First-principles data

Hf2SnS4Se2 (space group P-3m1), +5.4% shear strain between [0001] and [1-100] / r2SCAN+D3(BJ) / theoretical bandgap energy: 0.79 eV
AlSiCN (space group P3m1), +3% biaxial strain in the (11-20) plane, other dimensions held / DFT-LDA / theoretical bandgap energy: 3.04 eV
RuIn3 (space group P42/mnm), +1% biaxial strain in the (110) plane / HSE06 hybrid DFT / theoretical bandgap energy: 0.55 eV
Heusler HfCo2Ga, -1% uniaxial strain along [111] / revTPSS / theoretical bandgap energy: 0.00 eV